Simulation summary

HgGeSb2(110) surface (space group I-42d), 6.7 Å thin film by r²SCAN → surface energy 0.42 J/m²
V5W4Cr(110) surface (space group P4/mmm), 4.3 Å thin film by GGA-PBEsol → surface energy 3.22 J/m²
TiNb5 (space group Cmmm), (100) surface, 6.9 Å film by r²SCAN → surface energy 2.15 J/m²
Fe5Ni(010) surface (space group C2/m), 7.3 Å thin film by GGA-PBEsol (remark: not the ground state) → surface energy 3.05 J/m²
Rh2Pt(0001) surface (space group P-3m1), 13.2 Å thin film by r²SCAN → surface energy 2.50 J/m²
LaPd4Sn6 (space group I-42m), (001) surface, 15.0 Å film by GGA-PBEsol → surface energy 0.65 J/m²
RbKMnF6(110) surface (space group F-43m), 5.9 Å thin film by vdW-DF-C09 (remark: doubtful: it includes the strain energy of another functional's geometry) → surface energy 0.32 J/m²
UBi2O6(11-20) surface (space group P-3m1), 7.7 Å thin film by CHGNet 0.3.0 (machine-learned potential) → surface energy 0.33 J/m²
MnB (manganese monoboride) (space group Cmcm), (001) slab, 8.8 Å thin film by HSE (remark: doubtful: it includes the strain energy of another functional's geometry) → surface energy 2.50 J/m²
LaPbSbO6(11-20) surface (space group P312), 8.2 Å thin film by HSE → surface energy 1.13 J/m²
Ba2AuO2I(11-20) surface (space group R-3m), 6.5 Å thin film by r²SCAN → surface energy 0.47 J/m²
Sr2AuCu (space group P21/m), (010) surface, 6.7 Å film by PET-MAD-S 1.6 (machine-learned potential) → surface energy 0.69 J/m²